Simulation summary

- lautite (CuAsS), Cl substitutional on S (Cl(S)), 1 of 8 replaced: r²SCAN-L density of states within about 0.4 eV of the Fermi level 0.216 states/eV per atom